rhombohedral O$_6$Sn$_3$W (space group No. 148)
functional: r2SCAN
net spin moment: 0.0 μB/atom

triclinic CeO$_{24}$Sr$_8$Zr$_7$ (space group No. 2)
functional: r2SCAN0
net spin moment: 0.0 μB/atom

MnBO3 (space group C2/c)
functional: r2SCAN+U
net spin moment: 0.8 μB/atom

orthorhombic CuSe$_2$ (space group No. 58)
functional: r2SCAN
net spin moment: 0.0 μB/atom